First-principles data

Compound; Case; Method; Remark; Formation energy of a shear domain wall within the FK model [eV/nm]; EDW (tensile wall, FK model) [eV/nm]; Width of a tensile domain wall in the Frenkel–Kontorova model [nm]
MoSSe/MoSSe bilayer whose lower layer has its Se side up and upper layer its Se side down (S-Mo-Se then Se-Mo-S from the bottom), sliding from AbA BcB to AbA CaC; 4 GPa out-of-plane compression, bottom-to-top site notation, anions capitalized; r²SCAN+rVV10; not checked against measurements; 1.367; 2.215; 4.31
AbBcBbA BcCaCcB → AbBcBbA CaAbAaC interlayer slide in parallel bilayer MoSi₂N₄; strain: -2% biaxial, stacking order: bottom → top, anions: uppercase; r²SCAN+rVV10; not checked against measurements; 1.576; 2.696; 13.24
bilayer of BiTeCl (Te-Bi-Cl from the bottom) on BiTeCl (Cl-Bi-Te from the bottom) sliding from AcB CaB to AcB AbC stacking; site order: bottom to top, uppercase = anion; DFT (LDA); not checked against measurements; 0.626; 1.028; 3.85
AbBcBbA BcCaCcB → AbBcBbA CaAbAaC interlayer slide in parallel bilayer WSi₂N₄; 8 GPa out-of-plane compression, bottom-to-top site notation, anions capitalized; DFT (LDA); not checked against measurements; 2.888; 4.855; 6.73
bilayer of GaSe-type GaInSe2 (Se-Ga-In-Se from the bottom) on GaSe-type GaInSe2 (Se-In-Ga-Se from the bottom) sliding from AbbA BccB to AbbA CaaC stacking; site order: bottom to top, uppercase = anion; rev-vdW-DF2; "not checked against measurements; sensitive to the choice of valence shells"; 0.660; 1.077; 5.90
a bilayer of ZrSSe (S-Zr-Se from the bottom) on ZrSSe (Se-Zr-S from the bottom) sliding from AcB CaB to AcB AbC stacking; sites lettered from the bottom, anions in capitals; DFT (LDA); not checked against measurements; 0.568; 0.899; 7.73